Calculated properties

| Crystal | Symmetry | Functional | min. optical phonon freq. at Γ (imag. as negative) [cm-1] | Average ε_∞ | Mean long-wavelength refractive index |
|---|---|---|---|---|---|
| K2TeSOF4 | Cm | PBEsol | 44.98 | 2.453 | 1.566 |